Calculated properties

According to r²SCAN, tetragonal Fe$_{2}$VCSn [P4/mmm, #123] (remark: not the ground state) has a theoretical density of 7.795 g/cm^3, an average distance from each atom to its closest neighbor of 2.137 Å, a cell length a of 3.918 Å, a lattice parameter c of 4.070 Å and a mean distance between the vanadium site and the 2 closest atoms of 2.035 Å.

At the r²SCAN level, tetragonal TiVSi [P4/nmm, #129] shows a theoretical density of 4.892 g/cm^3, an average distance from each atom to its closest neighbor of 2.536 Å, a cell length a of 3.523 Å, a lattice parameter c of 6.942 Å and a mean distance between the vanadium site and the 8 closest atoms of 2.511 Å.

According to r2SCAN+rVV10, Ge3Sc2Se3Te3 [R3m] has a theoretical density of 5.317 g/cm^3, an average distance from each atom to its closest neighbor of 2.717 Å, a cell length a of 3.953 Å, a lattice parameter c of 64.22 Å and a mean distance between the scandium site and the 6 closest atoms of 2.860 Å.

According to rVV10, C8H5FN2O6 [P-1] has a theoretical density of 1.764 g/cm^3, an average distance from each atom to its closest neighbor of 1.219 Å, a cell length a of 4.805 Å, a b lattice parameter of 9.212 Å, a lattice parameter c of 10.83 Å and a mean first-shell distance at the F site of 1.344 Å.

According to HSE, cubic zinc gallium selenide [Fd$\bar{3}$m, #227] (-4.5% uniaxial strain along [110]) has a theoretical density of 5.737 g/cm^3, an average distance from each atom to its closest neighbor of 2.486 Å, a shortest bond length from Ga to its first coordination sphere of 2.536 Å, a longest Ga–neighbour distance in the first coordination sphere of 2.649 Å and a mean strain normal to the load axis of 1.431 %. When unstrained ZnGa2Se4 (defect chalcopyrite, I-4) is measured, the density is 5.21 g/cm³ (structure type marked uncertain).

According to r²SCAN, tetragonal Ba$_{2}$IrScO$_{6}$ [P4/mmm, #123] (P4/mmm order with 67% unlike pairs) has a theoretical density of 7.376 g/cm^3 and an average distance from each atom to its closest neighbor of 2.171 Å.

At the r²SCAN level, orthorhombic Mg$_{2}$Si$_{3}$ [Pnnm, #58] shows a theoretical density of 2.303 g/cm^3, an average distance from each atom to its closest neighbor of 2.527 Å, a cell length a of 5.673 Å, a b lattice parameter of 6.461 Å, a lattice parameter c of 5.226 Å and a mean first-shell distance at the Si site of 2.396 Å.

At the GGA-PBEsol level, KUCuTe3 [Cmcm] shows a theoretical density of 6.563 g/cm^3, an average distance from each atom to its closest neighbor of 2.818 Å, a cell length a of 4.229 Å, a b lattice parameter of 15.58 Å, a lattice parameter c of 11.12 Å and a mean first-shell distance at the Te site of 2.613 Å.

According to r²SCAN, monoclinic Sb$_{3}$Al$_{5}$PAs$_{7}$ [Pm, #6] has a theoretical density of 4.345 g/cm^3, an average distance from each atom to its closest neighbor of 2.480 Å, a cell length a of 6.749 Å, a b lattice parameter of 4.058 Å, a lattice parameter c of 14.73 Å and a conventional unit-cell parameter β of 90.62 °.

According to GGA-PBEsol, Co4PtAl3 [P4mm] has a theoretical density of 8.649 g/cm^3, an average distance from each atom to its closest neighbor of 2.421 Å, a cell length a of 2.981 Å, a lattice parameter c of 11.06 Å and a mean distance between the platinum site and the 9 closest atoms of 2.605 Å.

At the r²SCAN level, orthorhombic Cu$_{3}$Al$_{5}$ [Pmmm, #47] shows a theoretical density of 4.843 g/cm^3, an average distance from each atom to its closest neighbor of 2.659 Å, a cell length a of 3.722 Å, a b lattice parameter of 3.877 Å, a lattice parameter c of 7.736 Å and a mean distance between the copper site and the 12 closest atoms of 2.696 Å.

At the r²SCAN level, hexagonal Mg$_{3}$RuPd$_{2}$Si$_{3}$ [P$\bar{6}$2m, #189] shows a theoretical density of 5.736 g/cm^3, an average distance from each atom to its closest neighbor of 2.589 Å, a cell length a of 7.102 Å, a lattice parameter c of 3.122 Å and a mean distance between the silicon site and the 4 closest atoms of 2.549 Å.